Calculated properties

According to r²SCAN+rVV10, tetragonal B2Ce3N3Ru2 in I4/mmm, no. 139 has a magnetization M of 0.27 μB/atom.

At the r2SCAN level, tetragonal zirconium copper arsenide (ZrCuAs2) in P4/nmm, no. 129 shows a magnetization M of 0.00 μB/atom.

According to r2SCAN, orthorhombic intermetallic TbMgNi in Cmcm, no. 63 (remark: 4f moments left out) has a magnetization M of 0.00 μB/atom.

At the vdW-DF-cx level, monoclinic BeCl4Ge in P21/m, no. 11 shows a magnetization M of 0.00 μB/atom.

According to r2SCAN, orthorhombic CRu2SiY in Cmcm, no. 63 has a magnetization M of 0.00 μB/atom.

According to r2SCAN, SrPd3 in Pm-3m has a magnetization M of 0.00 μB/atom.

At the r2SCAN level, Ba3Al2Si2 in Immm shows a magnetization M of 0.00 μB/atom.

At the PBE level, trigonal CuSb2Se4 in P-3m1, no. 164 shows a magnetization M of 0.00 μB/atom.

At the r2SCAN level, tetragonal B2O4Zn in I-4, no. 82 shows a magnetization M of 0.00 μB/atom.

At the r2SCAN level, MgNiGe in Pnma shows a magnetization M of 0.00 μB/atom.

According to r²SCAN+rVV10, triclinic lithium aluminum selenide (Li3AlSe3) in P1, no. 1 has a magnetization M of 0.00 μB/atom.

At the r²SCAN+rVV10 level, monoclinic titanium vanadium sulfide (TiVS4) in C2/m, no. 12 (remark: the magnetic order is undecided) shows a magnetization M of 0.17 μB/atom.

According to PBE, monoclinic potassium hafnium selenide (KHf2Se4) in P2/m, no. 10 has a magnetization M of 0.00 μB/atom.

At the r2SCAN level, cubic intermetallic ScV2Al20 in Fd-3m, no. 227 shows a magnetization M of 0.00 μB/atom.

At the r2SCAN level, ThCuAu2 in Pmmn shows a magnetization M of 0.00 μB/atom.

According to r2SCAN, tetragonal indium aluminum sulfide (InAlS3) in I41/amd, no. 141 has a magnetization M of 0.00 μB/atom.

At the r2SCAN level, trigonal Zn in P-3m1, no. 164 shows a magnetization M of 0.00 μB/atom.

According to r²SCAN+rVV10, trigonal silver aluminum selenide (AgAlSe2) in P3m1, no. 156 has a magnetization M of 0.00 μB/atom.

According to PBE, hexagonal barium rhodium boride (BaRh3B2) in P6/mmm, no. 191 has a magnetization M of 0.00 μB/atom.

At the r2SCAN level, trigonal sodium copper fluoride (Na3CuF4) in P-3m1, no. 164 shows a magnetization M of 0.00 μB/atom.

At the r²SCAN+rVV10 level, monoclinic mercury molybdenum oxide (Hg3MoO6) in C2, no. 5 shows a magnetization M of 0.00 μB/atom.

According to r2SCAN, tetragonal B2CPt2Th in I4/mmm, no. 139 has a magnetization M of 0.00 μB/atom.

At the r2SCAN level, orthorhombic As2P12SnZn in Pnma, no. 62 shows a magnetization M of 0.00 μB/atom.

According to r2SCAN, hexagonal intermetallic HfAgGa in P-6m2, no. 187 has a magnetization M of 0.00 μB/atom.